First-principles data

[r2SCAN+rVV10] bare cubic TaN(100), distorted, surface Ta atom (bonded to 5 N, and to F of the adsorbate; 0.5 Å below the adsorbate-free surface's top heavy atom; one of 4 alike) beside reacted SF4 (split into S (on Ta) and 4 × F (on Ta)), coverage 0.65 per nm² (remark: the thin slab distorts; the surface is metastable, as it has a lower form; other products may be lower): shortest Ta–N bond length = 2.18 Å, max. Ta-N bond distance = 2.30 Å, surface–adsorbate Ta–F bond length = 1.89 Å
[r2SCAN+rVV10] bare Si(100), with buckled dimers (p(2×2)), Ta atom (bonded to 4 N, and to Si of the surface) of intact adsorbed Ta(NtBu)(NEt2)3, coverage 0.42 per nm² (remark: at best metastable, as a reacted form is lower): shortest Ta–N bond length = 1.76 Å, max. Ta-N bond distance = 2.35 Å, interatomic distance of the Ta-Si bond (adsorbate to substrate) = 2.92 Å, height h above the top non-H atom of the adsorbate-free slab = 2.1 Å